compound & case & functional & remark & activation barrier from the separately adsorbed reactants [eV] \\
\hline
the reaction CH3CH* + O* → CH3C* + OH* on Mo(111) & - & rev-vdW-DF2 & this method missed its lab check & 0.73 \\
the reaction Rh(EtCp)* + O* → Rh* + cyclo[C(CH2CH3)(O)CHCHCHCH]* on Rh(111) & - & RPBE//rev-vdW-DF2 & the saddle is only one stage's, and another may be higher; a much lower path may exist; DFT didn't follow the whole path & 2.34 \\
the reaction CH3C(O)CHCHCHCH* + O* → CH3C(O)CHCHCHC* + OH* on Ru(0001) & - & RPBE//rev-vdW-DF2 & close to its periodic image, so may depend on the cell's size & 1.38 \\
the reaction RhCl(PF3)2* + SiH3* → Rh(PF3)2* + SiH3Cl* on Si-terminated MnP-type RhSi(011) (axes b < a < c) & - & r2SCAN+rVV10//rev-vdW-DF2 & the same calculation in rev-vdW-DF2 missed its lab check & 1.06 \\
reaction Ir(acac)3* + O* → Ir(CH3C(O)CC(CH3)O)(acac)2* + OH* on Ir(111) precovered with 5.0 O per nm² & 1.61 nm² cell, acac: acetylacetonate & optB88-vdW//rev-vdW-DF2 & the same calculation in rev-vdW-DF2 missed its lab check on clean surfaces' barriers; the barrier may be too high, as the path starts above the reactants' lowest state & 0.85 \\
NH$_2$_ad + O_ad → NH_ad + OH_ad on TaN(10$\bar{1}$1) (ε phase, N-terminated) & - & rev-vdW-DF2 & this method missed its lab check; the barrier may be too low, as DFT didn't follow the whole path; a much lower path may exist & 1.39 \\
the reaction Ni(EtCp)* + O* → Ni(cyclo[C(CHCH3)CHCHCHCH])* + OH* on Ni(111) & - & optB88-vdW//rev-vdW-DF2 & the same calculation in rev-vdW-DF2 missed its lab check; the barrier may be too low, as DFT didn't follow the whole path & 0.88 \\